Calculated properties

nitrogen atom adsorbed on the Al termination of NiAl(100), 1.5 N atoms per nm², energetically preferred site; rev-vdW-DF2; max. host atom displacement: 0.27 Å; lattice distortion energy of the host: 0.16 eV
subsurface interstitial H under the Cu(100) surface, the most weakly bound atom of an adsorbed layer of 15.4 H atoms/nm² (9 per cell), with the others left on the surface, most stable site 2.15 to 4.3 Å deep; rev-vdW-DF2 (remark: metastable, as a structure with another adatom moved lies lower); maximal host-lattice displacement u_max produced jointly by all H atoms in the cell: 0.21 Å; host-lattice strain energy per cell due to all H atoms: 0.49 eV
atomic chlorine incorporated interstitially just below the Al-terminated (001) facet of θ-CuAl2, Cl areal density 1.4 nm⁻², energetically preferred site between 2.15 and 5 Å deep; rev-vdW-DF2 (remark: metastable, as a structure with a displaced host atom lies lower); max. host atom displacement: 0.87 Å; lattice distortion energy of the host: 1.73 eV
H absorbed interstitially just under the Si-terminated TaSi2(10-12) surface, most favorable subsurface site in the 2.15–4.3 Å depth range for the most weakly adsorbed atom at a coverage of 9.8 H atoms per nm² (10 per supercell), the rest left on the surface; rev-vdW-DF2; maximal host-lattice displacement u_max produced jointly by all H atoms in the cell: 0.28 Å; host-lattice strain energy per cell due to all H atoms: 1.14 eV
interstitially dissolved N in the subsurface region of RhAl(110) terminated by Al and Rh, 4 N* per cell, areal density 5.3 nm⁻², weakest-binding one moved to its minimum-energy site in the first 2.15 Å under the surface, other N* staying adsorbed; rev-vdW-DF2; maximal host-lattice displacement u_max produced jointly by all N atoms in the cell: 0.78 Å; host-lattice strain energy per cell due to all N atoms: 1.74 eV
transition state of O penetration into the stepped Ir(211) surface, the least strongly bound of 5.5 O/nm² adsorbed atoms (4 per cell), the others staying on the surface, on the path between its preferred site in the top 2.15 Å and its preferred site 2.15 to 4.3 Å below the surface; rev-vdW-DF2; maximal host-lattice displacement u_max produced jointly by all O atoms in the cell: 0.49 Å; host-lattice strain energy per cell due to all O atoms: 2.91 eV
subsurface interstitial N under the Si-terminated C49-TiSi2(021) surface, axes a < c < b, the most weakly bound atom of an adsorbed layer of 4.9 N atoms/nm² (4 per cell), with the others left on the surface, most stable site up to 2.37 Å deep; rev-vdW-DF2 (remark: the real surface would probably be partly covered by its own adatoms); maximal host-lattice displacement u_max produced jointly by all N atoms in the cell: 1.20 Å; host-lattice strain energy per cell due to all N atoms: 2.12 eV
transition state for diffusion of H into the Ni-terminated δ-Ni2Si(100) surface, axes b < a < c, the most weakly bound atom of an adsorbed layer of 9.6 H atoms/nm² (5 per cell), with the others left on the surface, between its most stable site up to 2.15 Å deep and that 2.15 to 4.3 Å deep; rev-vdW-DF2; maximal host-lattice displacement u_max produced jointly by all H atoms in the cell: 0.29 Å; host-lattice strain energy per cell due to all H atoms: 0.60 eV
the transition state for diffusion of O into the stepped Rh(211) surface, the most weakly bound atom of an adsorbed layer of 9.9 O atoms/nm² (7 per cell), with the others left on the surface, between its most stable site on the surface and that up to 2.15 Å deep; rev-vdW-DF2 (remark: the saddle leads to a state with another adatom moved); maximal host-lattice displacement u_max produced jointly by all O atoms in the cell: 1.00 Å; host-lattice strain energy per cell due to all O atoms: 3.73 eV